Ruddlesden-Popper Sr3Ti2O7 with 1 La for Sr and 1 Sc for Ti in 2 formula units, lowest arrangement found, stress-free, space group P1, the ideal Ruddlesden-Popper cell's axes a ≤ b, single domain at 0 K and fixed strain; DFT-LDA (remark: the same calculation in r2SCAN+rVV10 missed its lab check; the cell is polar, so this may be a frozen ferroelectric's response); smallest eigenvalue of the static dielectric tensor: 23.7; intermediate principal component of the diagonalized static dielectric tensor: 51.9; static dielectric constant ε$_{s}$ (largest principal component): 76.0
Y-doped, O-deficient anatase TiO$_{2}$ (2 Y_Ti + 1 V_O in 16 f.u.), stress-free P1 cell, most stable atomic arrangement found, axes from the ideal anatase lattice (a ≤ b), evaluated for a single domain at 0 K with strain clamped; DFT (PBEsol) (remark: the same calculation in r2SCAN+rVV10 missed its lab check; the anatase cell is probably only metastable; functionals disagree on whether it's polar; the cell is polar, so this may be a frozen ferroelectric's response); smallest eigenvalue of the static dielectric tensor: 24.2; intermediate principal component of the diagonalized static dielectric tensor: 48.2; static dielectric constant ε$_{s}$ (largest principal component): 55.4